Within HSEsol, the (110) surface of Sc2TiZn3 [P4/mmm] (9.1 Å film) is found to have a calculated VBM–CBM gap of 0.00 eV. Within r2SCAN+SOC, cubic TiAu2Al [Fm-3m] is found to have a calculated VBM–CBM gap of 0.00 eV. the rhombohedral InNiF6 (10-10) surface [R-3] (4.4 Å thick film) was studied in PBEsol (remark: doubtful: the cells may be in different spin or electronic states, so their differences needn't come from the stated change), where its calculated VBM–CBM gap equals 0.53 eV. Within HSE06, Cu2CdSiTe4 [Pmn21] is found to have a calculated VBM–CBM gap of 1.40 eV. The (100) face of orthorhombic sodium aurate (NaAuO2) [Cmcm] (3.6 Å thick film) was studied in HISS, where its calculated VBM–CBM gap equals 4.35 eV. Within r2SCAN+SOC, trigonal La3Bi2S [P-3m1] is found to have a calculated VBM–CBM gap of 0.00 eV. the hexagonal CaCu2Ge (10-10) surface [P6_3/mmc] (3.6 Å thick film) was studied in PBEsol, where its calculated VBM–CBM gap equals 0.00 eV. Within HSE06, monoclinic strontium metavanadate (SrV2O6) [C2/m] is found to have a calculated VBM–CBM gap of 3.99 eV. the orthorhombic ZrGe3 (001) surface [Cmcm] (9.6 Å thick film) was studied in r2SCAN+SOC, where its calculated VBM–CBM gap equals 0.00 eV. A 2D slab of triclinic Re2SSe2Te [P-1] (1L) was studied in HISS, where its calculated VBM–CBM gap equals 1.96 eV. rhombohedral Ba2PtCuZn6 [R-3m] was studied in HSE06, where its calculated VBM–CBM gap equals 0.00 eV. Within HSE06, the (100) surface of Fe7Ir [I4/mmm] (10.1 Å film) is found to have a calculated VBM–CBM gap of 0.00 eV. Within HSE03+SOC, the tetragonal BaPdZnSb2 (110) surface [P4/nmm] (7.1 Å thick film) is found to have a calculated VBM–CBM gap of 0.00 eV. the C40 tantalum digermanide (11-20) surface (9.1 Å thick film) was studied in LDA, where its calculated VBM–CBM gap equals 0.00 eV. In experiments on bulk TaGe2 (C40, P6222), the band gap is 0 eV (a metal, no gap). the tetragonal BaMgAu (100) surface [P4/nmm] (13.4 Å thick film) was studied in vdW-DF3-opt1, where its calculated VBM–CBM gap equals 0.00 eV. Within HSE06, the tetragonal Y2IrSi2 (100) surface [P4/mbm] (9.7 Å thick film) is found to have a calculated VBM–CBM gap of 0.00 eV.